Simulation summary

N2 as a molecular interstitial in an amorphous oxide with cation composition Ga:Zn = 5:1
functional: r2SCAN
remark: a learned potential made the glass; not checked against measurements; a lower hop is often missed; one hop doesn't show how mobile it is
standard deviation of the lowest single-hop N2 migration barrier over void-adjacent sites in charge state 0: 0.89 eV